The 36 Zn atoms in gallium zinc oxide (amorphous, 1 Ga per 1 Zn) (quenched sample no. 6, free of defects) was studied in r2SCAN with semicore states (remark: such values missed their lab check; a learned potential made the glass), where its mean abs(C_Q) of Zn-67 over all sites equals 21.7 MHz, its mean abs(C_Q) of ⁶⁷Zn (32 sites, Zn–O CN = 4) equals 21.2 MHz and its mean abs(C_Q) of ⁶⁷Zn (3 sites, Zn–O CN = 5) equals 17.1 MHz.